Computed values

α-cristobalite SiO2(101) surface with 4.9 single silanol groups per nm², O atom (in Cl2HMoOS; bonded to Mo) of the adsorbed product of the step O-MoOCl3* + H2S → O-MoOCl2(SH)* + HCl (earlier: MoOCl4 binds at O-H and loses Cl as HCl), coverage 0.61 × 10¹⁴ cm⁻² by r2SCAN ΔSCF on r2SCAN+rVV10 geometries (remark: its lab check passed, but had no case like this; the product may have lower forms) -> O 1s XPS binding energy referred to the vacuum level of the surface before adsorption and calibrated to a single measured peak 537.91 eV, oxygen 1s core-electron binding energy shift (ΔCEBE) from the same level in the substrate -0.07 eV, initial-state term of ΔE_B(O 1s) relative to the substrate line 1.78 eV, O 1s final-state shift vs. the substrate line -1.85 eV